- Pt3Mn2HfSb3 (Imm2): r2SCAN enthalpy of formation -0.8 eV atom⁻¹